First-principles data

HSE predicts that an O vacancy with added N near the interface of amorphous SiO2 on amorphous InGaZnO4 (6.3 Å into the amorphous InGaZnO4 from interface 2) (remark: one site in one model; the glass itself may hold the carrier; includes a wider rearrangement of the stack; an unsure charge correction; its depth differs with its charge; this method missed its lab check) has a (+5/+4) charge transition level above the VBM of amorphous InGaZnO4 of 1.64 eV and a (+4/+3) charge transition level above the VBM of amorphous InGaZnO4 of 1.82 eV.